First-principles data

- YPdPtAg (Pmmm): r2SCAN incompressibility 133 GPa